Calculated properties

Crystal; Space group; Case; Theory; Remark; ΔE_sub [eV]
Mo6C5; C2/m; B substituting for C (site 2 of 3), 1 in 15; PET-OMAD-S (machine-learned potential); -; -0.03
ordered W0.5Mo0.5Te2; P21/m; bismuth dopant on a tellurium site (site 3 of 4), 1 in every 16 substituted; SevenNet-l3i5 (machine-learned potential); doubtful: it includes the strain energy of another functional's geometry; 1.23
tantalum(V) oxide; Cmmm; hydrogen dopant on an oxygen site (site 1 of 3), 1 in every 20 substituted; PBEsol; -; 4.34
antifluorite Mg2Ge; Fm-3m; Sn substituting for Ge, 1 in 16; PBE; -; 0.44